Formula, Symmetry, System, Functional, Remark, Result
transition structure for forming Sn(CH2)(CH3)3 and NH3 from Sn(CH3)4 and NH2 by gas-phase abstraction, -, reaction path with spin multiplicity 2, ωB97X-D3(BJ), -, C-H distance (breaking bond) 1.30 Å; C-H Mayer bond order (breaking bond) 0.56; N-H distance (forming bond) 1.30 Å; N-H Mayer bond order (forming bond) 0.52
reactant complex of the gas-phase ligand exchange Ni(tmeda)Cl2 + Al(CH3)3 → Ni(tmeda)(CH3)Cl + Al(CH3)2Cl, -, triplet; tmeda: tetramethylethylenediamine, ωB97X-V, -, total Hirshfeld charge on the first reactant's atoms 0.33 e; net spin population on the first reactant's atoms 1.98
ZrCl4 on fluorinated anatase TiO2(001) with on-top F at 4.7 nm⁻², -, "molecular adsorbate, areal density 0.78 nm⁻²", r²SCAN+rVV10, the real surface's reconstruction is left out, net Bader charge on the adsorbate 0.10 e; vacuum level shift on adsorption 0.06 eV
wurtzite zinc oxide, -, "silver-for-zinc substitution neighboring an oxygen vacancy, μ_tot(q = +1) = 0 μB, μ_tot(q = 0) = 1 μB", DD-r²SCAN, one charge is never the lowest (negative U); from an extrapolated curve; such values missed their lab check, "relaxation energy (charge 0, from the geometry of charge +1) 1.21 eV; Huang Rhys factor (charge 0, from the geometry of charge +1) 63"
amorphous SiBCN with 8% H (modelled as Si28B24N54C8H10), -, "reaction Si-N + CH3OH → Si-OCH3 + H-N of one molecule with one Si-N bond, at one 1.78 Å bond picked as typical, with the attacked Si bonded to 4 N, and the leaving N to 3 Si at angles of 111° and 122° to the bond, in the product", r²SCAN+rVV10, the glass is a bond-switching model, distance from the attacked Si to the leaving N 3.15 Å; distance from the attacked Si to the molecule's O 1.69 Å; distance from the molecule's O to the transferred H 2.39 Å; distance from the leaving N to the transferred H 1.01 Å
reaction Ni(CH2CHCH2)Cp(g) + 13 AlH(CH3)2(g) → NiAl3(s) + Al(CH2CHCH2)(CH3)2(g) + AlCp(g) + 8 Al(CH3)3(g) + 13/2 H2(g), -, -, optB88-vdW//rev-vdW-DF2, "this method missed its lab check, putting depositions too far uphill", electronic reaction energy -6.90 eV; reaction free energy with each gas at 1 bar (200 °C) -6.81 eV; reaction free energy with each gas at 1 bar (300 °C) -6.85 eV; reaction free energy with each gas at 1 bar (400 °C) -6.88 eV
bixbyite indium oxide, -, "gold-for-indium substitution, In sublattice position coordinated by 6 O atoms, mean separation 2.18 Å, total spin magnetization 0 μB (charge state +2), 1 μB (charge state +1)", HISS, "one charge is never the lowest (negative U); the carrier changes its orbital on the way; such barriers missed their lab check, and real ones can be far lower", Marcus capture barrier (electron capture at charge +2) 0.01 eV
Al3Ru2, "I4/mmm, no. 139", "boron at an interstitial site, minimum-energy position, 2 Al and 4 Ru around B, α-B (rhombohedral) as the reservoir", r2SCAN, not checked against measurements, solution energy (without zero-point energy) 1.01 eV
vapor-phase oxidative addition (OA) step MoBr4 + CH4 → MoH(CH3)Br4, -, -, PBE0-D3(BJ)//ωB97X-D3(BJ), the same calculation in ωB97M-V missed its lab check on activation energies, "activation enthalpy at 298 K (from separated reactants, singlet path) 202.4 kJ/mol"
CCCHCHCHCO adsorbate on Ir(100), -, -, r²SCAN+rVV10//rev-vdW-DF2, the same calculation in rev-vdW-DF2 missed its lab check, "formation energy (against CH4(g), H2O(g) and H2(g)) 6.03 eV"
bare (110)-oriented NiAl surface, -, "ordered monolayer of the thiol C11H25NS (R-SH → RS* + ½ H2, R = 11-aminoundecyl), 2-molecule cell, 3.46 molecules/nm²", r²SCAN+rVV10 on rev-vdW-DF2 geometries, this kind of calculation missed its lab check; such changes were mostly too negative, change in work function on coating -1.91 eV
amorphous indium gallium oxide with an atomic In:Ga ratio of 1:2, -, "O atom (bonded to 1 In and 2 Ga; 2.75 Å from the defect) at an O vacancy (charge 0; the missing O was bonded to 1 In and 2 Ga; nearest metals Ga at 1.5 Å, In at 1.5 Å, Ga at 2.5 Å, Ga at 3.3 Å and In at 3.4 Å)", HSE06 on r²SCAN geometries, such values missed their lab check; a learned potential made the glass, quadrupole coupling C_Q of ¹⁷O 5.18 MHz
surface reaction AlBrCl2* → AlCl2* + Br* on aluminum-terminated D023-ZrAl3(110), -, -, rev-vdW-DF2, this method missed its lab check, activation barrier from the adsorbed reactant 0.06 eV; energy of the transition state relative to the gas-phase reactant -2.21 eV
amorphous gallium zinc oxide with an atomic Ga:Zn ratio of 1:2, -, O atom (of those within 4 Å) whose 1s level changes most at an O vacancy (charge +2), r²SCAN with half a core hole, such values missed their lab check; a learned potential made the glass; most sites include a lasting rearrangement of the glass, "shift of the onset of the O K-edge absorption (relative to the same atom without the defect, highest of 31 sites) 0.79 eV; scatter (1σ) of the shift of the onset of the O K-edge absorption (over 31 sites) 0.44 eV; shift of the onset of the O K-edge absorption (relative to the same atom without the defect, mean over the 5 sites where it's bonded to 2 Ga and 1 Zn) 0.02 eV; shift of the onset of the O K-edge absorption (relative to the same atom without the defect, mean over the 4 sites where it's bonded to 2 Ga and 2 Zn) -0.01 eV; shift of the onset of the O K-edge absorption (relative to the same atom without the defect, mean over the 6 sites where it's bonded to 1 Ga and 2 Zn) -0.42 eV; shift of the onset of the O K-edge absorption (relative to the same atom without the defect, mean over the 10 sites where it's bonded to 1 Ga and 3 Zn) -0.02 eV"
NbSi2 (niobium disilicide), "P6222, no. 180", neutral silicon vacancy, RPBE on r²SCAN geometries, not checked against measurements, formation energy (against bulk Si) 2.29 eV
2H-aluminum nitride, -, "calcium-for-aluminum substitution neighboring hydrogen at an interstitial site, charge -1, spin 1/2, about Cs symmetry, nucleus: Ca with 4 N at 2.19 to 2.24 Å and 1 H at 2.27 Å, part of the defect, 2.27 Å from the atom with the most spin", HSE06, this charge is never the stable one; the isotropic part lacks core polarization, principal ⁴³Ca hyperfine value (smallest in size) 3.09 MHz; principal ⁴³Ca hyperfine value (middle in size) 3.10 MHz; principal ⁴³Ca hyperfine value (largest in size) 3.23 MHz
reaction Cu(CF3C(O)CC(CF3)O)(vtms)* → Cu(vtms)* + CF3C(O)CC(CF3)O* on Al/Cu-terminated η2-CuAl(001) (axes b < c < a), -, "vtms: vinyltrimethylsilane, SiC5H12", harmonic transition-state theory on rev-vdW-DF2, this method missed its lab check on barriers, "log10 of the forward rate constant in s⁻¹ (200 °C) 11.7; log10 of the forward rate constant in s⁻¹ (300 °C) 11.9; log10 of the forward rate constant in s⁻¹ (400 °C) 12.0; log10 of the backward rate constant in s⁻¹ (300 °C, per site at unit coverages) 5.2"
ZrSiO4 (zirconium silicate), "I41/amd, no. 141", manganese-for-silicon substitution, DD-RSH-CAM, -, "distance from the Mn atom to its nearest neighbour, O (charge +3) 1.62 Å; displacement of the Mn atom from the lattice site (charge +3) 0.16 Å; distance from the Mn atom to its nearest neighbour, O (charge +1) 1.65 Å; displacement of the Mn atom from the lattice site (charge +1) 0.00 Å; distance from the Mn atom to its nearest neighbour, O (charge 0) 1.73 Å; displacement of the Mn atom from the lattice site (charge 0) 0.00 Å"
rutile tin dioxide, "P42/mnm, no. 136", "yttrium-for-tin substitution, μ_tot(q = +1) = 2 μB, μ_tot(q = 0) = 1 μB", DD-r²SCAN, -, mass-weighted displacement ΔQ between the charge states (+1/0) 3.59 amu^½ Å; largest displacement of an atom between the charge states (+1/0) 0.21 Å
RuAl (ruthenium aluminide), "Pm-3m, no. 221", rearranged defect that replaces one Al with O, RPBE, not checked against measurements; it's magnetic in only some functionals, formation energy relative to that of off-center O on Al's site -0.58 eV
the reaction SiH3CH3* → SiH2CH3* + H* on Si-terminated TaSi2(10-12) precovered with 3.9 N(CH3)2 per nm², -, 1.53 nm² cell, RPBE//rev-vdW-DF2, not checked against measurements; an adsorbed state may be short-lived; the surface itself rearranges, reaction energy (each species adsorbed separately) -0.16 eV
SiH2Cl2(ads) → SiHCl2(ads) + H(ads) on Si-terminated CoSi2(111) at a Cp precoverage of 4.0 nm⁻², -, 1.49 nm² of surface per periodic cell, rev-vdW-DF2, "the layer has a lower arrangement that the search missed; the layer rearranges into a higher form than its reference, and a lower one may exist", Si-H distance in the transition state (breaking bond) 1.58 Å; magnitude of the transition state's imaginary frequency (rigid slab) 42 cm-1; net Bader charge on the adsorbate in the transition state -0.09 e; zero-point correction to the forward barrier -0.02 eV
bare Pt(111), -, "F atom (in ClF; bonded to Cl) of reacted ClF3 (split into ClF (on Pt) and 2 × F (on Pt)), coverage 0.94 per nm²", PBEsol ΔSCF on r²SCAN+rVV10 geometries, not checked against measurements; other products may be lower, "core-level F 1s binding-energy shift (relative to F bonded to Cl in gaseous ClF3, a mean over 3 such atoms, after adding the adsorbate-free surface's work function) -4.18 eV"
non-crystalline In–Ga–Zn oxide with [In]:[Ga]:[Zn] = 1:1:4, -, "O atom (bonded to 2 Ga and 1 Zn; 2.95 Å from the defect) at an O vacancy (charge 0; the missing O was bonded to 1 In, 1 Ga and 2 Zn; nearest metals Ga at 1.6 Å, Zn at 1.7 Å, In at 2.1 Å, Zn at 2.6 Å and Ga at 3.3 Å)", LAK on r²SCAN geometries, such values missed their lab check; a learned potential made the glass, quadrupole coupling C_Q of ¹⁷O 3.34 MHz